First-principles data

- interstitial H in amorphous In-W-Zn oxide (In:W:Zn = 3:1:2), charge -1, as a hydroxyl whose O is bonded to Zn at 1.93 Å, Zn at 2.04 Å, Zn at 2.14 Å, with the next O 1.56 Å from H: DFT (r2SCAN) (remark: a learned potential made the glass; this method's wavenumbers just missed their lab check) O-H stretching frequency in the harmonic approximation 2626 1/cm, length of the O–H bond 1.020 angstrom, Bader charge of H 0.62 e
- interstitial H in amorphous In-Si oxide (In:Si = 14:1), charge -1, as a hydroxyl whose O is bonded to In at 2.19 Å, In at 2.23 Å, In at 2.31 Å, with the next O 1.97 Å from H: DFT (r2SCAN) (remark: a learned potential made the glass; this method's wavenumbers just missed their lab check) O-H stretching frequency in the harmonic approximation 3470 1/cm, length of the O–H bond 0.979 angstrom, Bader charge of H 0.57 e
- H interstitial in 4:1:1 (In:Sn:Zn) amorphous In-Sn-Zn oxide, charge state -1, H forms a hydroxyl on an O with one Zn (2.01 Å) and two In neighbours (2.17, 2.63 Å), nearest other O 1.88 Å from H: DFT (r2SCAN) (remark: a learned potential made the glass; this method's wavenumbers just missed their lab check) O-H stretching frequency in the harmonic approximation 3603 1/cm, length of the O–H bond 0.970 angstrom, Bader charge of H 0.57 e
- interstitial H in amorphous In-Sn oxide (In:Sn = 5:1), charge -1, as a hydroxyl whose O is bonded to In at 2.12 Å, In at 2.16 Å, with the next O 1.58 Å from H: DFT (r2SCAN) (remark: a learned potential made the glass; this method's wavenumbers just missed their lab check) O-H stretching frequency in the harmonic approximation 2840 1/cm, length of the O–H bond 1.006 angstrom, Bader charge of H 0.59 e